DFT results

crystal  space group  system  theory  result
cubic BaVO3  #221  -  r2SCAN  computed whole band gap of the insulating spin 2.26 eV
m-zirconium dioxide  -  fluorine-nitrogen pair (F_O–N_O)  HSE06  transition level above valence band (+3/0) 1.63 eV; transition level below conduction band (+3/0) 3.57 eV; transition level above valence band (0/-1) 5.19 eV; transition level below conduction band (0/-1) 0.02 eV